Q: What does HSE06 hybrid DFT give for a substitutional P impurity at the O site (P(O)) (next to 1 Te) in gamma-TeO2 (6.25% P-doped)?
A: The calculated highest occupied to lowest unoccupied eigenvalue gap is 1.660 eV, the total magnetization of the cell is 1 Bohr magnetons and the maximum local spin moment is 0.540 Bohr magnetons.

Q: What does MACE-MPA-0 (machine-learned potential) give for a substitutional vanadium impurity at the Nb site (site 2 of 2) in Nb3SnS6 (space group No. 182) (1 out of 12)?
A: The energy of substitution is 1.0 eV.

Q: What does DFT (PBEsol) give for SrAgTeF (space group No. 129)?
A: The volume is 22 A^3/atom.

Task: estimate the r2SCAN meta-GGA result for a neutral B vacancy in H4CuBO4Cl (space group P4/n) (44-atom cell).
Answer: total magnetization of the cell 3 Bohr magnetons and maximum local spin moment 0.766 Bohr magnetons